Simulation summary

At the r2SCAN+rVV10 level, Mg5SrSb4(0001) (space group No. 164) shows an ionization potential of 4.18 eV. According to r2SCAN+U, the (0001) surface of ilmenite-type MnGeO3 (space group R-3) has an ionization potential of 4.53 eV. At the r2SCAN level, Be2ZnTe3(0 1 0) (space group No. 9) shows an ionization potential of 5.44 eV. At the r2SCAN+U level, Ta2Mn3O8(1 0 0) (space group No. 88) shows an ionization potential of 5.12 eV. At the r2SCAN level, cubic CdS(1 1 0) (space group No. 216) shows an ionization potential of 6.25 eV. Measurements on CdS (phase not stated) find an ionisation energy of 6.7 eV (single crystal, (110) face, 1x1 surface). According to r2SCAN, GaOF(0 1 0) (space group No. 31) has an ionization potential of 8.08 eV. At the r2SCAN level, Ti2SrO5(0 1 0) (space group No. 63) shows an ionization potential of 6.13 eV. According to r2SCAN, VO(1 0 1) (space group No. 59) has an ionization potential of 1.98 eV. At the r2SCAN+U level, NiLi2F4(1 0 1) (space group No. 74) shows an ionization potential of 6.21 eV. According to r2SCAN, TiHf2O6(3 1 -1) (space group No. 15) has an ionization potential of 7.52 eV. At the r2SCAN+rVV10 level, the (100) surface of MgCdSn2P4 (space group I-4) shows an ionization potential of 5.19 eV. At the r2SCAN level, Er2K2B2SeO10(0 1 0) (space group No. 14) (remark: 4f levels left out) shows an ionization potential of 4.95 eV. According to r2SCAN+rVV10, the (111) surface of Cs2SrP2O7 (space group C2/c) has an ionization potential of 5.16 eV. According to r2SCAN+rVV10, the (102) surface of HgBeS2 (space group I-42d) has an ionization potential of 6.34 eV. At the r2SCAN level, Pb3Sr2O8(3 1 -1) (space group No. 12) shows an ionization potential of 6.35 eV. At the r2SCAN level, the (100) surface of HgAl2S4 (space group I-4) shows an ionization potential of 6.68 eV. According to r2SCAN+rVV10, BeCu2SiTe4(1 0 2) (space group No. 121) has an ionization potential of 5.06 eV. According to r2SCAN+rVV10, wurtzite BP(10-10) has an ionization potential of 5.07 eV. According to r2SCAN, the (130) surface of Ca2GeO4 (space group Cmc21) has an ionization potential of 4.65 eV. According to r2SCAN, InY3S6(1 0 0) (space group No. 58) has an ionization potential of 5.97 eV. At the r2SCAN level, the (100) surface of La3BiO6 (space group P21/c) shows an ionization potential of 5.09 eV. At the r2SCAN level, La2Ba2O5(0 0 1) (space group No. 14) shows an ionization potential of 4.58 eV. At the r2SCAN level, rhombohedral AgSbTe2(01-15) shows an ionization potential of 4.57 eV. According to r2SCAN+rVV10, Cs4P2Se9(0 1 0) (space group No. 15) has an ionization potential of 4.41 eV. At the r2SCAN level, the (001) surface of Sr2CaWO6 (space group Pmmn) shows an ionization potential of 5.56 eV. At the r2SCAN+rVV10 level, the (11-20) surface of InAlSe3 (space group P61) shows an ionization potential of 6.07 eV. According to r2SCAN, MoHf3N6(1 1 0) (space group No. 36) has an ionization potential of 5.56 eV. At the r2SCAN level, MoLuO4(-1 1 1) (space group No. 2) shows an ionization potential of 5.42 eV. At the r2SCAN+U level, WNiSr2O6(1 0 0) (space group No. 87) shows an ionization potential of 6.02 eV. According to r2SCAN+rVV10, ScSbTe(0 0 1) (space group No. 62) has an ionization potential of 4.65 eV. At the r2SCAN+rVV10 level, the (102) surface of LiCd2InTe4 (space group I-42m) shows an ionization potential of 5.58 eV. At the r2SCAN level, the (011) surface of ZnInGeAs3 (space group C222) shows an ionization potential of 5.04 eV.